When NiAs-type BaO in P63/mmc is calculated with r2SCAN-L, the atomic volume is 20 Å³/atom.

We ran PET-OMat-S (machine-learned potential) on InPd$_6$Zr in No. 123 and found that its atomic volume is 16 Å³/atom.

We ran PBEsol on Zn$_2$MgF$_6$ in No. 162 (at 8 GPa) and found that its ε(0) is 7.

When TaZrS3Te in P3m1 is calculated with r2SCAN+D3(BJ) (remark: without LO-TO splitting), the highest optical phonon frequency at Γ is 371 1/cm.

We ran r2SCAN+SOC on Tl$_2$AlZn$_3$Y$_3$La$_3$ in No. 44 and found that its density of electronic states g(E) within roughly 0.4 eV on either side of the Fermi level is 0.695 states/eV per atom.

When Hf2In2N in R-3m (at 4 GPa) is calculated with HSE06, the atomic volume is 18 Å³/atom.

When In$_2$MgSe$_4$ in No. 121 is calculated with HSE06, the computed minimum direct band gap is 1.982 eV.

We ran r2SCAN on tetragonal CsRb2KH4 in P4/mmm and found that its hole effective mass m$_h$* harmonically averaged over directions is 0.825 m_0 and its largest normal-mode wavenumber at the simulation cell's Brillouin-zone center is 642.2 1/cm.

We ran PBEsol on Hg$_3$CdS$_3$Se in No. 160 and found that its a-axis lattice constant is 4.199 Å, its length of lattice vector c is 41.16 Å, its crystal density is 7.051 g cm⁻³ and its mean nearest-neighbour (NN) spacing is 2.553 Å.

We ran LAK on GaInMg$_2$Li$_2$O$_6$ in No. 5 (remark: doubtful: it includes the strain energy of another functional's geometry) and found that its formation energy is -2.4 eV per atom.

When LuH$_2$S$_2$Cl in No. 11 is calculated with PET-MAD-S 1.6 (machine-learned potential), the formation energy is -1.3 eV per atom.

We ran rVV10 on Hf$_4$Se$_4$TeS$_3$ in No. 156 and found that its atomic volume is 26 Å³/atom.